DFT results

| Crystal | Symmetry | Theory | Result |
|---|---|---|---|
| Zr3SiO8 | I-42m | HSE06 hybrid DFT | calculated minimum vertical gap between the valence and conduction bands 5.88 eV |
| BrF$_5$ (bromine pentafluoride) | Cmc2$_1$ | HSE06+D3 | magnetic moment per atom 0.0 Bohr magnetons per atom |